Calculated properties

- Cu-Sn compound CuSn4 (space group Ccce), -1% uniaxial strain along [010]: HISS (remark: doubtful) energy relative to the unstrained cell 0.836 meV/atom
- 1T-ZrTe2 (space group P-3m1), +4.5% uniaxial strain along [1-100]: HSE06+D3(BJ) lowest optical phonon at the zone centre (negative if imaginary) 108.5 cm⁻¹
- Pt3ZnO6 (platinum zinc oxide) (space group Cmmm): HSE06 calculated smallest direct gap 1.264 eV
- TiTaC2 (titanium tantalum carbide) (space group R3m): LDA density of states within about 0.2 eV of the Fermi level 0.451 states/eV per atom, mean Fermi velocity 3.469 10⁵ m/s
- Cs1 H2 Rb1 S2 (space group Pm): HSE06 calculated band gap 4.20 eV
- Ru3Cu2Al5 (space group P2/m): PBEsol bulk modulus 181 GPa
- Ga2 P1 Sb1 (space group R3m): BEEF-vdW lowest optical phonon at the zone centre (negative if imaginary) 38.47 cm⁻¹
- Br5 Cs2 I1 Zr1 (space group I4mm): PBEsol lowest optical phonon at the zone centre (negative if imaginary) 20.94 cm⁻¹, mean electronic relative permittivity 3.793, long-wavelength refractive index (mean over directions) 1.948, birefringence (extraordinary less ordinary index) 0.043